Computed values

Compound, Symmetry, System, Theory, Remark, Result
NaBaBi, P-62m, (0001) plane strained biaxially by +0.75%, PBEsol, -, strain energy per atom 0.482 meV/atom; mean in-plane normal stress in the tension-positive convention 0.338 GPa
Ni2AlSb, P4mm, (100) plane strained biaxially by +1.5%, MACE-MPA-0 (machine-learned potential), -, strain energy per atom 1.450 meV/atom; mean in-plane normal stress in the tension-positive convention 0.983 GPa
TaZn2, Fd-3m, -1% uniaxial strain along [111], PET-OMat-S (machine-learned potential), -, strain energy per atom 0.989 meV/atom; longitudinal stress in uniaxial tension (+) or compression (−) -2.149 GPa
ordered Mg0.5Zn0.5GeO3, R3, -2.4% axial strain in the [11-20] direction, rigid-ion Morse (force field), -, strain energy per atom 5.416 meV/atom; longitudinal stress in uniaxial tension (+) or compression (−) -7.345 GPa
Nb4CN3, P-3m1, -2.4% biaxial (11-20) strain at constant perpendicular cell length, PET-MAD-S 1.6 (machine-learned potential), -, strain energy per atom 26.75 meV/atom; mean in-plane normal stress in the tension-positive convention -17.35 GPa
KLaTi2O6, P4/mmm, +1.5% axial strain in the [100] direction, LDA, -, strain energy per atom 2.244 meV/atom; longitudinal stress in uniaxial tension (+) or compression (−) 4.366 GPa
ordered Hf0.5Zr0.5O2, P21/m, +2.4% biaxial (010) strain at constant perpendicular cell length, PBE, doubtful, strain energy per atom 12.96 meV/atom
PtPdSi2, P21/m, -3% biaxial strain in the (010) plane, PET-OMat-S (machine-learned potential), -, strain energy per atom 17.50 meV/atom; mean in-plane normal stress in the tension-positive convention -6.163 GPa
YLuAl2O6, P-3m1, +1.6% biaxial (10-10) strain at constant perpendicular cell length, MACE-MPA-0+D3(BJ) (machine-learned potential), -, strain energy per atom 7.347 meV/atom; mean in-plane normal stress in the tension-positive convention 6.176 GPa
Ta2WGe6, C222, -4.5% uniaxial strain along [100], MACE-MPA-0 (machine-learned potential), -, strain energy per atom 31.68 meV/atom; longitudinal stress in uniaxial tension (+) or compression (−) -14.69 GPa
VTiCN, P4/mmm, "+1.2% shear, axes [001] and [110]", SevenNet-0 (machine-learned potential), -, strain energy per atom 0.371 meV/atom; stress in shear 1.036 GPa
TiSnS4, Pc, +1.2% biaxial strain in the (001) plane, LDA, -, strain energy per atom 1.723 meV/atom; mean in-plane normal stress in the tension-positive convention 1.211 GPa
AgFeF4, Cmmm, -1.5% axial strain in the [100] direction, MACE-MPA-0 (machine-learned potential), -, strain energy per atom 1.212 meV/atom; longitudinal stress in uniaxial tension (+) or compression (−) -1.673 GPa
zinc-blende gallium arsenide, -, (110) plane strained biaxially by +1%, PBEsol, -, strain energy per atom 1.938 meV/atom; mean in-plane normal stress in the tension-positive convention 1.477 GPa
WZ aluminum arsenide, -, (10-10) plane strained biaxially by +2.4%, PET-OMat-S (machine-learned potential), -, strain energy per atom 11.79 meV/atom; mean in-plane normal stress in the tension-positive convention 3.270 GPa
Ba2ScNbO6, P4/mmm, +3% uniaxial strain along [110], PET-OMat-S (machine-learned potential), -, strain energy per atom 8.839 meV/atom; longitudinal stress in uniaxial tension (+) or compression (−) 6.453 GPa
NaSnN, P63mc, -3% axial strain in the [0001] direction, PBEsol, -, strain energy per atom 4.620 meV/atom; longitudinal stress in uniaxial tension (+) or compression (−) -2.779 GPa
Ga5Al2P2As5, R3m, +1.5% axial strain in the [1-100] direction, PBE, -, strain energy per atom 1.658 meV/atom; longitudinal stress in uniaxial tension (+) or compression (−) 1.630 GPa
Pt5NiSi3, Amm2, "-3% biaxial strain in the (001) plane, other dimensions held", CHGNet 0.3.0 (machine-learned potential), doubtful: it relaxed to a cell whose proportions differ from the given one's by over 8%, strain energy per atom 35.93 meV/atom; mean in-plane normal stress in the tension-positive convention -13.93 GPa
ordered W0.25Mo0.75S1.5Se0.5, Pmm2, "+1.2% shear, axes [100] and [001]", vdW-DF-cx, -, strain energy per atom 0.692 meV/atom; stress in shear 1.009 GPa
InSn, Cmme, -1.5% biaxial strain in the (100) plane, PBE, doubtful, strain energy per atom 0.951 meV/atom
cristobalite-type boron phosphate, I-4, (001) plane strained biaxially by +2.25%, PBEsol, -, strain energy per atom 2.534 meV/atom; mean in-plane normal stress in the tension-positive convention 1.840 GPa
SrH4O3, Pmc21, (100) plane strained biaxially by +0.8%, PBE+D3(BJ), -, strain energy per atom 0.100 meV/atom; mean in-plane normal stress in the tension-positive convention 0.629 GPa
TaNbO5, Pmm2, "+3.6% shear, axes [010] and [100]", PBEsol, -, strain energy per atom 1.126 meV/atom; stress in shear 0.722 GPa
Li6CS, P-6m2, +3% biaxial (0001) strain at constant perpendicular cell length, MACE-MPA-0 (machine-learned potential), -, strain energy per atom 7.485 meV/atom; mean in-plane normal stress in the tension-positive convention 3.057 GPa
CsGeI2Br, Pmmm, (001) plane strained biaxially by -0.8%, SevenNet-0 (machine-learned potential), -, strain energy per atom 0.539 meV/atom; mean in-plane normal stress in the tension-positive convention -0.273 GPa
Zn3SSeTe, Cm, -0.8% axial strain in the [010] direction, Stillinger-Weber (force field), -, strain energy per atom 0.503 meV/atom; longitudinal stress in uniaxial tension (+) or compression (−) -0.887 GPa
ScNi5, P6/mmm, "uniaxial ε_[0001] = -2.4%, ε_⊥ = 0", PET-OMat-S (machine-learned potential), -, strain energy per atom 7.771 meV/atom; longitudinal stress in uniaxial tension (+) or compression (−) -8.291 GPa
Ga3Al3N3As2P, P31m, -3.6% biaxial (0001) strain at constant perpendicular cell length, PET-OMat-S (machine-learned potential), -, strain energy per atom 27.09 meV/atom; mean in-plane normal stress in the tension-positive convention -7.688 GPa
MoSi3C4, P3m1, +2.25% shear strain between [11-20] and [1-100], PET-OMat-S (machine-learned potential), -, strain energy per atom 2.146 meV/atom; stress in shear 2.818 GPa
ordered BaHf0.5Zr0.5P2, P4mm, +2% biaxial (001) strain at constant perpendicular cell length, PBEsol, -, strain energy per atom 10.95 meV/atom; mean in-plane normal stress in the tension-positive convention 3.101 GPa
antimony(III) telluride (Sb2Te3), R-3m, (0001) plane strained biaxially by -1%, optB88-vdW, -, strain energy per atom 1.383 meV/atom; mean in-plane normal stress in the tension-positive convention -0.647 GPa